DFT results

[r2SCAN] zinc blende GaAs [F-43m, no. 216], substitutional silicon on the arsenic site complexed with an interstitial hydrogen atom (Si_As–H_i), charge 0, atom: As with 4 Ga at 2.41 to 2.47 Å, 3.2 Å from the defect: As Bader charge q (ground state) = -0.66 e, change in As Bader charge relative to the perfect crystal = 0.01 e
[r2SCAN (VASP)] AlSb [F-43m], As on Al's site at the intrinsic stacking fault on (111), charge 0: Bader charge on As at the site closest to the fault plane = -0.1 e, closest arsenic–antimony contact at the position nearest the plane of the fault = 2.797 Å, As off-site displacement (site nearest the fault plane) = 0.01 Å, Bader charge of As far from the fault = -0.1 e, shortest As–Sb bond length far from the fault = 2.795 Å, distance of the As atom from its ideal site in the bulk-like region far from the fault = 0.00 Å